Simulation summary

crystal; case; theory; remark; result
the reaction CH2CH* → CH2* + CH* on Ir(100); -; harmonic transition-state theory on RPBE//rev-vdW-DF2; -; "log10 of the forward rate constant in s⁻¹ at 200 °C 4.1; log10 of the forward rate constant in s⁻¹ at 300 °C 5.7; log10 of the forward rate constant in s⁻¹ at 400 °C 6.8; log10 of the reverse rate coefficient in s⁻¹ per surface site at 300 °C, for unit coverages of the reacting species 1.5"
the gas-phase insertion Ga(CH3)3 + GeH2 → Ga(GeH2CH3)(CH3)2; -; ωB97X-D3(BJ); -; "separation in the product of the gallium and carbon atoms whose bond was cleaved 3.67 Å; Mayer bond index for the cleaved Ga-C bond in the product 0.00; distance between the newly bonded Ga and Ge atoms in the product 2.43 Å; Mayer bond index for the Ga-Ge bond formed in the product 0.90; distance between the newly bonded Ge and C atoms in the product 1.96 Å; Mayer bond index for the Ge-C bond formed in the product 1.07"
Si-O bond cleavage in Si(OH)F2-OH by HF in aqueous solution; 3 additional explicit H₂O, etchant at 1 mol L⁻¹, associative reaction path; ωB97M-V/SMD//B3LYP-D4; this method missed its lab check; "relative electronic energy of the pre-reactive complex (separated reactants set to zero) -32.4 kJ/mol; electronic energy change from the isolated reactants to the product complex -39.3 kJ/mol"
single Bi adatom on bare CoSi2(111), ending in a Si-Co-Si trilayer; before reaction with the surface; r²SCAN+rVV10; this method missed its lab check; −E_ads, relative to the free atom (positive for stable adsorption) 3.80 eV